Computed values

According to PBEsol, Ti-doped zinc-blende Zn0.67Mg0.33O (2.08% of cation sites) with 2.08% compensating cation vacancies (stress-free, one quasi-random Zn30Mg16TiO48 cell) (remark: not checked against measurements) has a cell parameter a of 4.559 angstrom.
At the PBEsol level, rutile-phase TiO2 ((001) film at +0.5% biaxial strain, space group I212121, the ideal rutile cell's axes a ≤ b) (remark: not checked against measurements; its symmetry isn't settled) shows a lattice parameter along the a axis of 4.616 angstrom, a b-axis length of 4.616 angstrom, a lattice parameter c of 2.931 angstrom and a V/f.u. of 31.23 Å^3.